1. oxygen interstitial close to the amorphous SiO₂/amorphous InGaZnO₄ interface, 0.4 Å into the amorphous InGaZnO4 from interface 2, bonded to 1 O + 1 Si at charge +1, bonded to 1 Si + 1 Zn at charge -2, Fermi level at the VBM of amorphous InGaZnO4, against O2 molecules: hybrid DFT (HSE06) (remark: one site in one model; the defect moves or rebonds away from this site; not converged with the cell's size; not checked against measurements) E_form(q = -2) 4.69 eV
2. an N vacancy near the interface of pseudomorphic Al0.25Ga0.75N on GaN(0001), 6.2 Å into the GaN from interface 2, the N face, (000-1), of GaN against Al0.25Ga0.75N, at a site bonded to 4 Ga, Fermi level at the VBM of GaN, against N2 molecules: DFT (r2SCAN) (remark: one site in one model; not checked against measurements) E_form(q = +3) 2.03 eV, E_form(q = +2) 1.95 eV, E_form(q = +1) 1.83 eV, E_form(q = 0) 4.26 eV, E_form(q = -1) 6.85 eV
3. interstitial H near the interface of Al2O3 on GaN(0001), 0.8 Å into the GaN from interface 2, the N face, (000-1), of GaN against Al2O3, bonded to 1 N at charge +1, bonded to 3 Al at charge -1, Fermi level at the VBM of GaN, against H2 molecules: HISS (remark: one site in one model; the H stays a proton, with its electrons on the stack's own atoms; not checked against measurements) E_form(q = 0) 2.58 eV
4. adsorbed C atom on CN-precovered Ru(0001), CN precoverage 3.9 × 10¹⁴ cm⁻², 1.02 nm² cell: RPBE//rev-vdW-DF2 (remark: the same calculation in rev-vdW-DF2 missed its lab check on clean surfaces) formation energy relative to CH₄(g) and H₂(g) 2.00 eV, adsorption energy penalty vs. the clean surface (positive = weaker binding) 0.54 eV
5. O adatom on Rh(211) precovered with 16.9 O atoms per nm², 1.07 nm² cell: rev-vdW-DF2 (remark: this method missed its lab check on clean surfaces; the surface itself rearranges; an adsorbed state may be short-lived; the layer has a lower arrangement that the search missed; may include a further rebuilding of the surface; the layer is metastable) formation energy relative to H₂O(g) and H₂(g) 1.44 eV, adsorption energy penalty vs. the clean surface (positive = weaker binding) 1.34 eV
6. CNH adsorbed on Si-terminated ZrSi2(021) (axes c < a < b): optB88-vdW//rev-vdW-DF2 (remark: the same calculation in rev-vdW-DF2 missed its lab check) formation energy relative to CH₄(g), NH₃(g) and H₂(g) 1.73 eV
7. fluorine substituting for oxygen in amorphous InGaZnO₄ generated with a cooling rate of 3 K/ps, at an O site originally bonded to Zn at 1.96 Å, Ga at 2.02 Å, In at 2.19 Å, In at 2.26 Å, Fermi level at the conduction band minimum, against ½F2 and ½O2: HISS (remark: a learned potential made the glass; not checked against measurements; one site in one model) E_form, charge state +1 -0.28 eV, E_form, charge state -1 0.44 eV
8. W(110) with adsorbed CH₂CHO: RPBE//rev-vdW-DF2 (remark: the same calculation in rev-vdW-DF2 missed its lab check) formation energy relative to CH₄(g), H₂O(g) and H₂(g) 1.75 eV